Simulation summary

- PdIn (Pm-3m), neutral In vacancy, In-rich: r2SCAN meta-GGA (remark: ends as Pd on In's site beside a vacancy of Pd) defect formation energy 0.94 eV
- Sr2Cu3O5 (Cmmm), neutral V_Sr center, Sr-rich limit: r2SCAN meta-GGA defect formation energy 7.35 eV
- ordered GeSe0.5S0.5 (P21/m), neutral V_Se center, Se-rich limit: r2SCAN+rVV10 defect formation energy 2.35 eV
- SrMgGe (Pnma), neutral V_Mg center, Mg-rich limit: r2SCAN meta-GGA defect formation energy 1.31 eV
- In2Te (Cmcm), neutral V_In center, In-rich growth conditions, 4c site at fractional coordinates (0, 0.34, 0.25): r2SCAN+rVV10 defect formation energy 0.54 eV
- pyrite-type NiS2, neutral V_Ni center, Ni-rich limit: r2SCAN meta-GGA defect formation energy 2.17 eV
- Hf2CuSi4 (Cmcm), neutral V_Hf center, Hf-rich growth conditions, 4c site at fractional coordinates (0, 0.05, 0.25): r2SCAN meta-GGA defect formation energy 3.71 eV
- Ba3Ge4 (Cmmm), neutral V_Ge center, 8p site at (0.14, 0.3, 0), germanium-rich limit: r2SCAN meta-GGA defect formation energy 1.17 eV
- ordered W0.75Mo0.25S2 (P-6m2), neutral V_W center, under W-rich growth conditions, 1a site at x = 0, y = 0, z = 0: r2SCAN+rVV10 defect formation energy 6.81 eV
- Sr3(BO3)P (P63/mmc), neutral V_Sr center, 4f site at (1/3, 2/3, 0.6), Sr-rich limit: r2SCAN meta-GGA defect formation energy 4.99 eV
- V4CP2 (P-62m), neutral C vacancy, C-rich: r2SCAN meta-GGA defect formation energy 1.83 eV
- two-layer pseudowollastonite (CaSiO3), neutral V_Si center, 4e (0, 0.84, 0.25), Si-rich environment: r2SCAN meta-GGA defect formation energy 11.45 eV
- Ba2WO3F4 (Cc), neutral V_O center, under O-rich growth conditions, 4a site at x = 0.37, y = 0.06, z = 0.79: r2SCAN meta-GGA defect formation energy 5.33 eV
- tetragonal Cu2CdGeSe4, neutral V_Cu center, Cu-rich limit: r2SCAN meta-GGA defect formation energy 0.25 eV
- Ba4Zr3O10 (I4/mmm), neutral V_Ba center, 4e (0, 0, 0.3), Ba-rich environment: r2SCAN meta-GGA defect formation energy 8.61 eV
- Zr2Cu2In (P42/mnm), neutral V_Cu center, Cu-rich limit: r2SCAN meta-GGA defect formation energy 1.28 eV
- CsCl-type SrS, neutral V_Sr center, Sr-rich limit: r2SCAN meta-GGA defect formation energy 4.47 eV
- PrCr2B6 (Immm), neutral B vacancy, site 4h at 0 0.14 0.5, B-rich: r2SCAN meta-GGA defect formation energy 1.95 eV
- spinel ZnIn2O4, neutral V_Zn center, Zn-rich limit: r2SCAN meta-GGA defect formation energy 7.40 eV
- tetragonal MgMn2O4, neutral V_O center, O-rich limit: r2SCAN+U defect formation energy 4.49 eV
- Ca6Au5Ge (Cmmm), neutral V_Au center, Au-rich growth, Wyckoff site 2b at x = 0.5, y = 0, z = 0: r2SCAN meta-GGA defect formation energy 1.26 eV
- Ca2V2O7(O2) (C2/c), neutral v_V center, V-rich limit: r2SCAN meta-GGA defect formation energy 12.13 eV
- SrBiS2F (P4/nmm), neutral V_S center, S-rich growth conditions, 2c site at fractional coordinates (0.25, 0.25, 0.39): r2SCAN+rVV10 defect formation energy 1.73 eV
- C10H14Cl4CoN4 (C2/c), neutral V_H center, Wyckoff site 8f, x = 0.23, y = 0.41, z = 0.9, H-rich chemical potential: r2SCAN+rVV10 defect formation energy 2.19 eV
- LaNi2AsN (Cmcm), neutral As vacancy, As-rich: r2SCAN meta-GGA defect formation energy 3.11 eV
- ordered Sn0.75Ge0.25 (P-4m2), neutral V_Sn center, under Sn-rich growth conditions, 1a site at x = 0, y = 0, z = 0: r2SCAN meta-GGA defect formation energy 1.75 eV
- triclinic CaSi2O5, neutral V_Si center, Wyckoff position 2i (0.37, 0.3, 0.93), Si-rich limit: r2SCAN meta-GGA defect formation energy 12.49 eV
- ZrNCl (R-3m), neutral Cl vacancy, Cl-rich: r2SCAN+rVV10 defect formation energy 4.04 eV
- U3Ni3Sn4 (I-43d), neutral V_Sn center, Sn-rich limit: r2SCAN meta-GGA defect formation energy 2.54 eV
- TiGeO4 (Cmmm), neutral V_Ge center, Ge-rich limit: r2SCAN meta-GGA defect formation energy 10.00 eV
- thiospinel CuIr2S4, neutral V_S center, S-rich limit: r2SCAN meta-GGA defect formation energy 2.54 eV
- Be2Sn2As3P (C2), neutral V_As center, As-rich growth conditions, 4c site at fractional coordinates (0.25, 0.74, 0.7): r2SCAN meta-GGA defect formation energy 2.11 eV